Simulation summary

When an O atom (bonded to 1 In and 2 Ga; 3.24 Å from the defect) at an O vacancy (charge 0; the missing O was bonded to 1 In, 1 Ga and 2 Zn; nearest metals Zn at 1.4 Å, Zn at 1.7 Å, In at 2.3 Å, Ga at 2.7 Å and Ga at 3.1 Å) in a-InGaZnO4 (cooling rate 3 K/ps) is calculated with HSE06 on r2SCAN geometries (remark: such values missed their lab check; a learned potential made the glass; includes a lasting rearrangement of the glass), the ¹⁷O quadrupolar coupling constant C_Q is 3.82 MHz.

We ran r2SCAN+rVV10 on Hf(OMe)4 adsorbed on amorphous SiO2 with 4.1 F per nm² (coverage 0.69 per nm², reacted: split into HfC3H9O3 (on O) and CH3O (on Si), 1 Hf-O bond opened) (remark: not checked against measurements; one small patch, and a learned potential made the glass; counts from the monomer, though the vapour can be largely dimers; the surface is metastable, as it has a lower form; other products may be lower) and found that its reactive chemisorption energy, gas-phase reference (negative = exothermic) is -1.58 eV.

We ran HSE06 on r2SCAN+rVV10 geometries on wurtzite Al0.75Sc0.25N containing 8.33 at.% boron relative to total cations (zero stress, single Al32Sc12B4N48 SQS, lowest-energy unconstrained switching path found, 48 f.u. reversed) (remark: not checked against measurements) and found that its ΔEsw (switching barrier) is 47.5 meV per formula unit.

We ran rev-vdW-DF2//r2SCAN+rVV10 on the reaction O-H* + Hf(MeCp)2Me2 → O-Hf(MeCp)Me2* + MeCpH (Hf(MeCp)2Me2 = dimethylbis(methylcyclopentadienyl)hafnium) at a full inhibitor layer of (dimethylamino)trimethylsilane (bound by SiMe3(NMe2) + H* → SiC3H9* + C2H7N; 2.5 per nm²), less one molecule per cell, on a-HfO2 with an OH site density of 6.7 sites/nm² (surface cell area 1.19 nm²) (remark: not checked against measurements; one patch of a glass that a learned potential made) and found that its transition-state energy relative to the separated reactants is 1.81 eV, its reaction barrier from the adsorbed state is 2.70 eV, its shift of the transition-state energy by the inhibitor, inhibited less uninhibited surface, each at its best site is 1.68 eV, its ΔEr for forming the adsorbed products from the non-interacting reactants is -0.47 eV and its ΔE, separated reactants → separated products is 0.01 eV.

When the dissociation of adsorbed AlH2I into adsorbed AlHI and H on Mo(110) is calculated with r2SCAN+rVV10//rev-vdW-DF2 (remark: the same calculation in rev-vdW-DF2 missed its lab check; a bond is so stretched that an adsorbate may be little more than its pieces), the forward activation barrier from the adsorbed reactant is 0.06 eV.

We ran RPBE on rescaled PBEsol geometries on a free-standing [110] NW (diameter 0.46 nm) of cobalt (Co) (Fm-3m, cubic) (periodic cell containing 4 atoms) (remark: this method missed its lab check on elements' work functions) and found that its work function is 4.07 eV.

When the reaction N-H* + SiMe2(NMe2)2 → N-SiMe2(NMe2)* + HNMe2 (SiMe2(NMe2)2 = bis(dimethylamino)dimethylsilane) on AlN(0001) fully covered by NH2 and NH3 in a 3:1 ratio, one per top Al site (surface cell area 1.00 nm²) is calculated with r2SCAN+rVV10 (remark: this method missed its lab check on barriers; the polar slab has an unscreened field), the reaction barrier from the adsorbed state is 2.49 eV and the transition-state energy relative to the separated reactants is 1.88 eV.

When the gas-phase dissociative ionization e⁻ + nBuNH2 → nPr + CH2NH2⁺ + 2 e⁻ (parent molecule: butylamine) is calculated with r2SCAN-D4//ωB97X-D3(BJ), the thermodynamic threshold energy at 0 K is 9.51 eV.

In the lab, Si (Fd-3m) shows a defect level above the valence band of 1 eV (for C, acceptor (0/-), interstitial). We ran r²SCAN on C at an interstitial site in silicon (Si) (global-minimum configuration found for each charge state) and found that its acceptor ionization energy (-1/0) is 0.69 eV, its dε(0/-1)/dP, referenced to the VBM is -12 meV/GPa and its pressure coefficient of the depth of the (0/-1) charge transition level below the conduction band edge is -6 meV/GPa.

We ran PBEsol on rescaled r2SCAN geometries on the H-S pair, with H interstitial and S substituting off-center for Al, in aluminum (Al) (Fm-3m, cubic) (108-site supercell, H–S distance 2.65 Å, 2 shared host neighbors, H coordinated by 4 Al and S by 3 Al) (remark: not checked against measurements; takes r2SCAN's k-mesh correction, which is too large for this functional; may include binding to the vacancy beside S) and found that its pair binding energy (positive when binding is favorable) is 0.107 eV.

When NH* on Ru(0001) at a NH precoverage of 9.8 nm⁻² (supercell area of 1.02 nm²) is calculated with rev-vdW-DF2 (remark: this method missed its lab check on clean surfaces), the formation energy with NH3(g) and H2(g) as reference states is 0.26 eV and the change in adsorption energy relative to the clean surface (positive = weaker binding) is 1.08 eV.

When layer-ordered yttrium-substituted ZrO2 in the polar oIII phase (Pca2_1, 12.5 cat.% dopant filling consecutive cation planes in turn normal to a, compensated by V_O on 3.12% of the O sublattice) (stress-free Zr28Y4O62 cell, monodomain, 1 = long axis, 3 = polarization direction with fluorite as the nonpolar reference) is calculated with HSE06 (remark: not checked against measurements; the polar phase is strongly distorted), the piezoelectric coefficient e33 is -0.82 C m⁻², the piezoelectric coefficient e31 is -0.40 C m⁻², the piezoelectric coefficient e32 is -1.08 C m⁻², the piezoelectric coefficient e15 is 0.09 C m⁻² and the piezoelectric coefficient e24 is 1.34 C m⁻².

When gaseous Ni(dmamp)2 (name: bis(1-dimethylamino-2-methyl-2-propoxo)nickel) is calculated with ωB97M-V//ωB97X-D3(BJ), the Ni 3d character of the added electron's orbital in the geometry-optimised anion is 91 %, the O 2p character of the added electron's orbital in the geometry-optimised anion is 7 % and the root-mean-square radius of the excess electron's orbital at the optimized anion geometry is 1.0 Å.

We ran LAK on r2SCAN geometries on the 3C polytype of SiC (F-43m) in which tellurium substitutes for 1.56% of the carbon atoms (7.6×10²⁰ dopants per cm³) (neutral dopants on a regular lattice, r2SCAN cell of the dopant-free crystal, SOC off) (remark: not checked against measurements) and found that its doping-induced shift of the lowest level of the split conduction band edge is -0.593 eV, its unfolded spectral weight of the lowest component of the split conduction band minimum is 30 %, its energy shift on doping of the second-lowest component of the split conduction band minimum is 0.000 eV and its fraction of conduction-band-edge spectral weight in the second lowest of the split levels is 66 %.

We ran HSE06 on r2SCAN geometries on a Zn atom (bonded to 4 O; 2.77 Å from the defect) at interstitial H (charge -1; as H on metal; nearest metals Zn at 1.7 Å, Zn at 1.7 Å, Zn at 2.8 Å, Ga at 2.8 Å and Zn at 3.1 Å) in amorphous Ga-Zn-O with Ga:Zn = 1:2 (remark: such values missed their lab check; a learned potential made the glass; usually not the lowest form at this charge) and found that its ⁶⁷Zn quadrupolar coupling constant C_Q is 26.7 MHz.

When the O + Fe system (two neutral atoms in free space) (lowest-energy state found, with respect to the isolated atoms) is calculated with scalar-relativistic PBE0 (remark: not checked against measurements), the interatomic potential at 0.9 Å is 34.86 eV, the interatomic potential at 1 Å is 18.91 eV, the interatomic potential at 1.1 Å is 9.291 eV, the interatomic potential at 1.2 Å is 2.707 eV, the interatomic potential at 1.3 Å is -1.106 eV and the interatomic potential at 1.4 Å is -3.113 eV.

We ran r2SCAN-D4//ωB97X-D3(BJ) on the gas-phase dissociative ionization e⁻ + GaMe(OAc) → Ga(OAc) + CH3⁺ + 2 e⁻ (remark: not checked against measurements) and found that its thermodynamic threshold energy at 0 K is 11.25 eV.

When the gas-phase reaction e + In(CF3) → CF3⁺ + In + 2e is calculated with ωB97M-V//ωB97X-D3(BJ) (remark: not checked against measurements), the thermodynamic threshold energy at 0 K is 11.42 eV.

When the (11-23) twin boundary in WC-type WC is calculated with PBEsol with spin–orbit coupling + Landauer transport (remark: the same calculation in r2SCAN missed its lab check on pure metals' clean boundaries), the RA is 9.06 fΩ m², the mean probability of electron backscattering at the interface is 70.6 % and the G/A (Landauer) is 0.07794 ×10¹⁵ S/m².

We ran CCSD(T)//ωB97X-D3(BJ) on the gas-phase dissociative ionization e⁻ + Ga(MeCp) → Ga⁺ + MeCp + 2 e⁻ (remark: not checked against measurements) and found that its thermodynamic threshold energy at 0 K is 9.56 eV.

We ran r²SCAN on wurtzite AlN with Mg on 16.7% of the cation sites and Ti on 16.7% of the cation sites ((0001) film at -1% biaxial strain, one quasi-random Al32Mg8Ti8N48 cell) (remark: the same calculation in r2SCAN+rVV10 missed its lab check) and found that its ion-clamped dielectric constant perpendicular to c is 4.92 and its ε∞,∥ is 5.21.

We ran optB88-vdW//rev-vdW-DF2 on MoOCl2 adsorbed on Si-terminated Mo3Si(110) (remark: the same calculation in rev-vdW-DF2 missed its lab check; some starts fell apart, so it may be short-lived) and found that its E_ads (negative if bound) is -3.79 eV and its ΔE_form (ref. Mo(s), HCl(g), H2O(g), H2(g)) is -3.01 eV.

We ran HSE06 on Ag on Zn's site in wurtzite ZnO (P63mc) (charge 0, spin 1/2, about C3v symmetry, nucleus: O with 3 Zn at 2.00 Å and 1 Ag at 2.08 Å, 2.08 Å from the atom with the most spin) and found that its a_iso(¹⁷O) is -57.6 MHz, its anisotropic ¹⁷O hyperfine coupling constant b (A∥ = a + 2b) is -51.7 MHz, its ¹⁷O quadrupole coupling constant is -5.65 MHz, its asymmetry parameter of the electric-field-gradient (EFG) tensor is 0.00, its Voronoi atomic spin population ρ is 0.315 electrons and its s-projected spin magnetization within the atom's PAW sphere is 0.009 electrons.

When Ru at an interstitial site in 2H-tungsten diselenide (P63/mmc, hexagonal) is calculated with DD-RSH-CAM (remark: a lower state may be missing; a charge may not be stable; this method missed its lab check), the most positive thermodynamically stable charge state is 2 e and the minimum stable charge q_min is -2 e.

When the Si–N bond-breaking reaction between OH⁻ and a cluster mimicking silicon nitride (Si(NH2)2F-NH2) under aqueous conditions (3 additional explicit water molecules, 1 M etchant, associative mechanism) is calculated with PBE0-D3(BJ)/SMD//B3LYP-D4 (remark: this method missed its lab check; the change with temperature is unreliable; ωB97M-V's Si-N barriers are far below those from measured etch rates), the decadic logarithm of the Eyring–Polanyi rate per bond in s⁻¹ at 80 °C with etchant at 1 mol dm⁻³ is 1.6.

When La diffusion via vacancies in iridium (Ir) (Fm-3m, cubic) (occupying the Ir lattice site, associated with a missing Ir atom) is calculated with PBEsol on r2SCAN geometries (remark: not checked against measurements), the migration barrier in all three dimensions is 2.64 eV and the energy of the highest solute–vacancy exchange transition state above the lowest-energy solute–vacancy pair is 2.64 eV.

We ran RPBE-D3//r2SCAN+rVV10 on SiH3(NMe2) adsorbed on bare bixbyite In2O3(111) (coverage 0.56 per nm², reacted: split into SiC2H8N (on In and O) and H (on O), 1 Si-H bond opened) (remark: not checked against measurements; electrons probably enter the slab's conduction band, so it's sensitive to the cell and method; other products may be lower) and found that its reactive chemisorption energy, gas-phase reference (negative = exothermic) is -2.90 eV.

When interstitial Ag in amorphous Ru70Ta30 (inserted into the largest voids, then relaxed, average over sites) is calculated with r²SCAN (remark: a learned potential made the glass), the Bader charge of Ag at the transition state of the easiest hop is -0.40 e, the Ag Bader volume in the transition state for the lowest-barrier migration hop is 15.8 Å^3, the magnetic moment of Ag at the saddle point of the jump with the lowest migration barrier is 0.0 μB and the first-neighbor distance of Ag at the saddle of the hop with the lowest activation energy is 2.56 Å.

We ran transition-state theory on optB88-vdW//r2SCAN+rVV10 on the reaction Ru(tmm)(CO)3 → Ru(tmm)(CO)2* + CO (Ru(tmm)(CO)3 = tricarbonyl(trimethylenemethane)ruthenium) at a full inhibitor layer of butylphosphonic acid (bound by BuPO3H2 + OH* → PC4H10O3* + H2O; 5.6 per nm²), less one molecule per cell, on Cu2O(100) with bridging OH at an areal density of 5.6/nm², standing in for copper's native oxide (in-plane cell area 1.43 nm², pressure of the gas 10 Pa) (remark: not checked against measurements; a structure isn't fully relaxed; a surface atom is drawn up, over an unknown barrier; from a constrained structure, not a true saddle; the final products' energy is unknown; the reference layer relaxed to a lower form; with estimated vibrations) and found that its log₁₀ of the net reaction rate per surface site (s⁻¹) at 150 °C, side reactions ignored is -40.3, its log₁₀ of the net reaction rate per surface site (s⁻¹) at 250 °C, side reactions ignored is -32.8 and its log₁₀ of the net reaction rate per surface site (s⁻¹) at 350 °C, side reactions ignored is -27.7.

When F at an interstitial site in ruthenium monosilicide (RuSi) (Pm-3m, cubic) (p(F2) = 1 bar, compound formation neglected) is calculated with RPBE on rescaled r2SCAN geometries (remark: not checked against measurements), the log₁₀ solubility of F (F/host atomic ratio) at 100 °C is -40.5, the log₁₀ solubility of F (F/host atomic ratio) at 400 °C is -24.2 and the log₁₀ solubility of F (F/host atomic ratio) at 800 °C is -16.7.

We ran r²SCAN on an O atom (bonded to 4 In; 3.79 Å from the defect) at an O vacancy holding two H (charge 0; as two H on metals; the missing O was bonded to 3 In; nearest metals In at 1.7 Å, In at 2.3 Å, In at 2.3 Å, In at 3.1 Å and In at 3.6 Å) in amorphous indium gallium zinc oxide with an atomic ratio of In:Ga:Zn = 10:1:1 (remark: such values missed their lab check; a learned potential made the glass) and found that its ¹⁷O quadrupolar coupling constant C_Q is 1.98 MHz and its EFG tensor asymmetry is 0.46.

We ran r²SCAN on the Σ29 (423)[11-2] symmetric tilt grain boundary in bcc Ta (remark: this method missed its lab check) and found that its GBE is 1.345 J/m2 and its interface excess volume per area is 0.11 Å.